Computed values

a (211)-oriented Nd2Be2GeO7 surface [P-42_1m, #113] was studied in r²SCAN, where its surface energy per unit area equals 1.48 J/m^2. Within r2SCAN+rVV10, the (010) surface of Sn15CH64 [P1] is found to have a surface energy per unit area of 0.08 J/m^2. a (01-18)-oriented ZrNb3C4 surface [R-3m, #166] was studied in PBEsol, where its surface energy per unit area equals 1.73 J/m^2. Within r²SCAN, a (021)-oriented Ir32PtIn15B32 surface [C2/m, #12] is found to have a surface energy per unit area of 1.72 J/m^2. Within r2SCAN+U+rVV10, a (01-18)-oriented TmBiTe3 surface [R3m, #160] is found to have a surface energy per unit area of 0.49 J/m^2. a (101)-oriented La2GeS surface [I4_1/amd, #141] was studied in r2SCAN+rVV10, where its surface energy per unit area equals 1.04 J/m^2. a (111)-oriented chalcopyrite CuInTe2 surface was studied in r2SCAN+rVV10 (remark: may be polar), where its surface energy per unit area equals 0.56 J/m^2. The (0001) surface of 1T-TiSe2 [P-3m1] was studied in r2SCAN+D4, where its surface energy per unit area equals 0.15 J/m^2.